[B3LYP-D4/C-PCM with 12 explicit outer waters] aqueous [Sb(OH)6]⁻, octahedral, singlet: mean antimony–oxygen distance for coordinated OH⁻ = 2.022 Å, mean number of hydrogen bonds accepted from the solute by outer-shell water molecules = 6, avg. no. of H-bonds accepted from outer H₂O = 8.7